First-principles data

thallium copper zirconium nitride (TlCuZrN2) in P-4m2 was studied in DFT-HSE06, where its calculated band gap equals 0.19 eV.

calcium manganese antimonide (CaMnSb2) in I4/mmm was studied in DFT-PBE (remark: not the ground state), where its volume equals 25.2 Å³ per atom.